DFT results

Q: What does r2SCAN ΔSCF on r2SCAN+rVV10 geometries give for a surface Ge atom (bonded to 3 Ge, and to Sn of the adsorbate; 0.8 Å below the adsorbate-free surface's top heavy atom) beside the adsorbed product of the step Sn(NMe2)4 → Sn(NMe2)3* + NMe2* on clean (100) surface of germanium with p(2×2) ordering of buckled dimers (surface coverage 0.78 nm⁻²) (remark: its lab check passed, but had no case like this; a 3p hole stands in for the 3d one; the product may have lower forms)?
A: The Ge 3d5/2 binding energy (referenced to the vacuum level of the adsorbate-free surface, calibrated to one measured line) is 34.23 eV, the Ge 3d5/2 relative binding energy (substrate line set to zero) is 0.44 eV, the Ge 3d5/2 core-level shift excluding final-state screening, relative to the same line of the substrate is 0.42 eV and the Ge 3d5/2 final-state shift vs. the substrate line is 0.02 eV.